{"compound": "BeZnTe2 (beryllium zinc telluride)", "space_group": "Pmc2_1", "system": "(010)-oriented surface, 7.1 Å thick film", "method": "HSE06", "surface formation energy [J m⁻²]": 0.30}
{"compound": "alpha-thorium tetrachloride(100) surface", "system": "12.9 Å thick film", "method": "PBEsol", "surface formation energy [J m⁻²]": 0.15}
{"compound": "U2N2Te(101) surface", "space_group": "I4/mmm", "system": "11.0 Å thick film", "method": "PBEsol+D3(BJ)-ATM", "surface formation energy [J m⁻²]": 1.88}
{"compound": "YSc2ZrSb2 (yttrium scandium zirconium antimonide)", "space_group": "I4mm", "system": "(100)-oriented surface, 6.2 Å thick film", "method": "PBEsol", "surface formation energy [J m⁻²]": 1.29}
{"compound": "Sr-Mg-Au compound SrMg2Au", "space_group": "Cmcm", "system": "(110)-oriented surface, 16.4 Å thick film", "method": "r2SCAN+SOC", "surface formation energy [J m⁻²]": 0.83}
{"compound": "Ag-In-Sn compound AgInSn3", "space_group": "C2/m", "system": "(110)-oriented surface, 12.7 Å thick film", "method": "PBEsol", "surface formation energy [J m⁻²]": 0.56}
{"compound": "Ca2AsI", "space_group": "R-3m", "system": "(11-20) surface, 6.5 Å film", "method": "HSE06", "surface formation energy [J m⁻²]": 0.74}
{"compound": "NaLi4NBr2(11-20) surface", "space_group": "R-3m", "system": "3.8 Å thick film", "method": "PBEsol", "surface formation energy [J m⁻²]": 0.27}
{"compound": "NbRh2Al3", "space_group": "P4/mmm", "system": "(110) surface, 8.3 Å film", "method": "HSE06", "remark": "doubtful: it includes the strain energy of another functional's geometry", "surface formation energy [J m⁻²]": 2.08}
{"compound": "BaSbAsO6(11-20) surface", "space_group": "P312", "system": "7.7 Å thick film", "method": "r²SCAN", "surface formation energy [J m⁻²]": 0.97}
{"compound": "NbPtGe", "space_group": "Pnma", "system": "(001) surface, 11.2 Å film", "method": "HSE06", "remark": "doubtful: it includes the strain energy of another functional's geometry", "surface formation energy [J m⁻²]": 2.01}
{"compound": "Ni-Cu-Al compound NiCu5Al6", "space_group": "Cmmm", "system": "(010)-oriented surface, 6.2 Å thick film", "method": "EAM (force field)", "surface formation energy [J m⁻²]": 1.23}
{"compound": "TaOsSb (tantalum osmium antimonide)", "space_group": "F-43m", "system": "(110)-oriented surface, 8.7 Å thick film", "method": "LDA", "remark": "doubtful: it includes the strain energy of another functional's geometry", "surface formation energy [J m⁻²]": 2.36}
{"compound": "Zr-Al compound Zr3Al2", "space_group": "P4_2/mnm", "system": "(100)-oriented surface, 7.6 Å thick film", "method": "r²SCAN", "surface formation energy [J m⁻²]": 2.01}
{"compound": "CdHg4SSe4(010) surface", "space_group": "Imm2", "system": "8.6 Å thick film", "method": "PBEsol", "surface formation energy [J m⁻²]": 0.22}
{"compound": "Pb3S2Br2(001) surface", "space_group": "C2/m", "system": "7.6 Å thick film", "method": "r²SCAN", "surface formation energy [J m⁻²]": 0.07}
{"compound": "Mn5Rh", "space_group": "P-62m", "system": "(10-10) surface, 3.8 Å film", "method": "LDA", "remark": "doubtful: it includes the strain energy of another functional's geometry", "surface formation energy [J m⁻²]": 3.59}
{"compound": "Mo-Co-Ni compound MoCo3Ni4", "space_group": "I4/mmm", "system": "(100)-oriented surface, 3.5 Å thick film", "method": "r²SCAN", "surface formation energy [J m⁻²]": 2.53}
{"compound": "Si4C3Ge", "space_group": "Pmc21", "system": "(110) surface, 8.6 Å film", "method": "HSE06", "surface formation energy [J m⁻²]": 1.59}
{"compound": "Co-Pt-Ni compound Co2PtNi2", "space_group": "I4/mmm", "system": "(110)-oriented surface, 7.3 Å thick film", "method": "HSE06", "remark": "doubtful: it includes the strain energy of another functional's geometry", "surface formation energy [J m⁻²]": 1.19}
{"compound": "iron(II) niobate(001) surface", "space_group": "C2/m", "system": "6.0 Å thick film", "method": "PBEsol", "surface formation energy [J m⁻²]": 0.96}
{"compound": "YMoN3 (yttrium molybdenum nitride)", "space_group": "Ama2", "system": "(010)-oriented surface, 14.4 Å thick film", "method": "r2SCAN+SOC", "remark": "doubtful: it includes the strain energy of another functional's geometry", "surface formation energy [J m⁻²]": 1.04}
{"compound": "MnCo3B2 (manganese cobalt boride)", "space_group": "Fmm2", "system": "(110)-oriented surface, 3.6 Å thick film", "method": "HSE03", "remark": "doubtful: it includes the strain energy of another functional's geometry", "surface formation energy [J m⁻²]": 2.04}
{"compound": "Mg6Ir2Ag", "space_group": "P-3m1", "system": "(11-20) surface, 6.8 Å film", "method": "HISS", "remark": "doubtful: it includes the strain energy of another functional's geometry", "surface formation energy [J m⁻²]": 1.17}